Simulation summary

At the r2SCAN+rVV10//rev-vdW-DF2 level, CH2CHCCH(ads) on hex. MoSi2(10-11) (Si-term.) (remark: the same calculation in rev-vdW-DF2 missed its lab check on binding energies) shows a ΔG_ads (harmonic approximation, 200 °C, 10 Pa) of -2.41 eV, a ΔG_ads (harmonic approximation, 300 °C, 10 Pa) of -2.08 eV and a ΔG_ads (harmonic approximation, 400 °C, 10 Pa) of -1.76 eV.